Rb₂SeS₂ (Cmc2₁) | r²SCAN+rVV10 | shear modulus 12 GPa | Young's modulus 29 GPa
ZrNb₂C₃ (zirconium niobium carbide) (P3̄m1) | r2SCAN | resistivity at 300 K of a square wire 8 nm wide in r2SCAN 41.5 μΩ cm